First-principles data

crystal	symmetry	theory	result
tetragonal Cu₂WTe₄	P-42m, No. 111	r2SCAN+rVV10	electron effective mass 1.00 m_e
La4ScZn5	P4/mmm	DFT (r2SCAN)	absorption of a small sphere in water (400 to 700 nm) 20 μm²/μm³; absorption of a small sphere in water (700 to 1350 nm) 4.8 μm²/μm³
triclinic Ba₂YGaS₅	P-1, No. 2	r2SCAN+rVV10 shifted to the HSE06 gap	onset of direct absorption at 1 per μm 3.76 eV; theoretical onset above band gap 0.79 eV; onset of direct absorption at 10 per μm 4.34 eV; direct absorption at 589 nm 0.00 per μm; efficiency of an ideal solar cell 0.5 μm thick by direct absorption 0.6 %
tetragonal Y₆Sc₂Ag	P4₂/mnm, No. 136	DFT (r2SCAN)	field gradient Vzz (Sc) 0.88 ×10²¹ V/m²; field gradient's asymmetry (Sc) 0.66; quadrupole coupling size (Sc) 4.66 MHz; highest NQR line (Sc) 0.953 MHz; field gradient Vzz (Ag) 1.21 ×10²¹ V/m²; field gradient's asymmetry (Ag) 0.59